Computed values

When a rhenium dopant on a zirconium site in tetragonal zirconium(IV) oxide (1 in 16) is calculated with HSE06 hybrid DFT (remark: doubtful: two programs disagree under PBEsol), the largest on-site spin moment is 0.601 μB.
We ran HSE06 hybrid DFT on a tin dopant on a silicon site (site 1 of 7) in 21R-carborundum (R3m, No. 160) (14.3% Sn) and found that its computed maximum gap around the Fermi energy is 1.525 eV and its computed energy gap between occupied and unoccupied states is 1.525 eV. Experimentally, undoped SiC (21R, R3m) has a band gap of 2.86 eV (4.2 K, indirect, exciton gap (exciton binding energy not added)).
We ran DFT (PBEsol) on Hg substituting for Ag (6-fold site) in Ag2S (Cmcm) (1 in 16) and found that its ΔE_sub is 0.68 eV.
We ran r2SCAN meta-GGA on a MgZr₂Pt(110) slab (P4mm, No. 99) (11.7 Å film) and found that its electronic DOS in a window of about ±0.2 eV centered on the Fermi energy is 0.678 states/eV per atom.
We ran HSE06 hybrid DFT on PbCd₃SSe₃ (Pmm2, No. 25) and found that its computed maximum gap around the Fermi energy is 1.570 eV and its computed energy gap between occupied and unoccupied states is 1.570 eV.
We ran DFT (PBEsol) on InAl₄P₄As (R3m, No. 160) and found that its hole conductivity effective mass (directional harmonic mean) is 0.331 m₀, its Voigt–Reuss–Hill shear modulus is 41.12 GPa, its Young's modulus (Voigt–Reuss–Hill average) is 105.2 GPa, its elastic stiffness c11 is 141.9 GPa and its elastic stiffness c12 is 51.95 GPa.
We ran r2SCAN meta-GGA on a Pb₆Se₅Te(10-10) slab (P-3m1, No. 164) (7.5 Å film) and found that its E_surf is 0.37 J/m2.
We ran HSE12 on the (110) surface of Bi2Ge2O7 (C2/m) (17.0 Å film) and found that its valence band maximum below the vacuum level is 7.20 eV.
We ran r2SCAN meta-GGA on a mercury dopant on a sodium site (site 1 of 2) in Na₂LiIrCl₆ (R3, No. 146) (1 in 8) and found that its lattice parameter a is 6.463 angstrom, its c lattice constant is 20.22 angstrom, its avg. dopant–NN distance (6 neighbors) is 2.959 angstrom and its relative change in volume per atom is 2.861 %.
We ran GW (G0W0@r2SCAN) on ScZn3AlO6 (R3m) and found that its computed maximum gap around the Fermi energy is 4.138 eV and its computed energy gap between occupied and unoccupied states is 4.138 eV.
We ran HISS on a neutral titanium-on-palladium antisite defect in TiRh₂Pd (P4/mmm, No. 123) (32-atom cell) and found that its electronic DOS in a window of about ±0.4 eV centered on the Fermi energy is 0.533 states/eV per atom.
We ran WC on a nickel dopant on a zinc site in kesterite Cu₂ZnGeTe₄ (1 in 4) (remark: doubtful: the moment doesn't fit the electron count, so bands are partly filled on this k-mesh) and found that its total magnetization of the cell is 0.578 μB and its largest on-site spin moment is 0.207 μB.
When a SrAuAs(11-20) slab (P-6m2, No. 187) (11.0 Å film) is calculated with HSE12s, the computed band-gap energy is 0.00 eV.
When Cr2Pd4AgAu (I4/mmm) is calculated with r2SCAN meta-GGA, the bulk modulus B is 149 GPa.
When ZrHf₂Se (Cmcm, No. 63) is calculated with r2SCAN+SOC, the electronic DOS in a window of about ±0.4 eV centered on the Fermi energy is 0.579 states/eV per atom.
When a bismuth oxysulphide(001) slab (Pnnm, No. 58) (9.5 Å film) is calculated with HISS, the computed band-gap energy is 1.58 eV.
We ran BEEF-vdW on Ga₂Al₁₁GeB₂N₁₆ (Fmm2, No. 42) and found that its computed maximum gap around the Fermi energy is 2.588 eV and its computed energy gap between occupied and unoccupied states is 0.000 eV.
When an aluminum dopant on a silicon site (next to 1 C) in Ge₃SiC (Cm, No. 8) (7.14% Al) is calculated with optB88-vdW, the electronic DOS in a window of about ±0.4 eV centered on the Fermi energy is 0.065 states/eV per atom.
We ran DFT (PBEsol) on Sc5ZrP6 (C2/m) (remark: doubtful) and found that its electronic DOS in a window of about ±0.4 eV centered on the Fermi energy is 0.214 states/eV per atom.
When HfPt₆Al (P4/mmm, No. 123) is calculated with r2SCAN meta-GGA, the electronic DOS in a window of about ±0.4 eV centered on the Fermi energy is 0.460 states/eV per atom.
When a phosphorus dopant on a sulfur site (site 4 of 4) in VSn₃S₄Te₄ (P3m1, No. 156) (1 in 12) is calculated with r2SCAN+D3(BJ) (remark: doubtful: the cells may differ in a second way, such as a distortion that only some of them made, so their differences needn't come from the stated change), the electronic DOS in a window of about ±0.4 eV centered on the Fermi energy is 0.459 states/eV per atom, the degree of spin polarisation around EF is 24.56 %, the total magnetization of the cell is 3.746 μB and the largest on-site spin moment is 1.703 μB.
We ran HSE06 hybrid DFT on a hafnium dopant on a lanthanum site (next to 2 S, 1 Sn and 3 Te) in La₆Sn₂Te₃S (P-1, No. 2) (1 in 18) (remark: doubtful: it includes the strain energy of another functional's geometry) and found that its ΔE_sub is 3.19 eV.
We ran DFT (PBEsol) on Sc₄In₃AlN₈ (R3m, No. 160) and found that its formation enthalpy is -1.08 eV atom⁻¹.
We ran vdW-DF2 on a neutral Mo vacancy in WMo2Ru3 (P-6m2) (54-atom cell) and found that its electronic DOS in a window of about ±0.4 eV centered on the Fermi energy is 0.975 states/eV per atom.
When an atomically thin sheet of Sb₂STe₂ (R-3m, No. 166) (1 layer) is calculated with HSE06+D3, the me* is 0.11 m₀.
We ran r2SCAN meta-GGA on O substituting for N (site 5 of 6) in Hf3Zr2TaN6 (P3m1) (1 in 24) and found that its lattice parameter a is 3.118 angstrom, its c lattice constant is 16.50 angstrom, its avg. dopant–NN distance (6 neighbors) is 2.315 angstrom and its relative change in volume per atom is 0.164 %.
When Ga substituting for Sn (next to 11 Ag and 1 Sn) in Ag8Sn3 (C2/m) (1 in 9) is calculated with r2SCAN+SOC, the electronic DOS in a window of about ±0.4 eV centered on the Fermi energy is 0.287 states/eV per atom.
We ran PET-OMAD-S (machine-learned potential) on the (010) surface of CaAs2 (Pnma) (9.4 Å film) and found that its E_surf is 0.62 J/m2.
When a TaNb₅Ru₆(010) slab (Immm, No. 71) (10.3 Å film) is calculated with BEEF-vdW, the electron work function is 4.37 eV.
We ran MACE-MPA-0 (machine-learned potential) on a zirconium dopant on a titanium site in TiRhCu₂ (I4/mmm, No. 139) (1 in 9) and found that its ΔE_sub is -0.07 eV.
When a barium tungsten oxide(001) slab (P2₁/m, No. 11) (21.8 Å film) is calculated with r2SCAN meta-GGA, the E_surf is 0.39 J/m2.
We ran DFT (PBEsol) on an In₄AlAs₃Sb₂(11-20) slab (R3m, No. 160) (4.4 Å film) and found that its valence band maximum below the vacuum level is 5.10 eV.